DFT results

crystal, theory, ideal work of separation [J m⁻²], shortest film–substrate distance [Å], interface dipole [eV]
Fm-3m K2O(110) on R-3 MgPSe3(0001), r²SCAN+rVV10, 0.69, 1.53, -2.21